clean α-Al2O3(0001) slab, surface Al atom (bonded to 3 O, and to C of the adsorbate; 0.7 Å above the adsorbate-free surface's top heavy atom) beside reacted SiHMe3 (split into C2H7Si (on Al and O) and CH3 (on Al)), surface coverage 0.73 nm⁻² / r2SCAN on r2SCAN+rVV10 geometries (remark: other products may be lower) / Q_Bader of Al (ground state): 2.43 e / q_Bader(Al) with the core hole (hole charge included): 2.78 e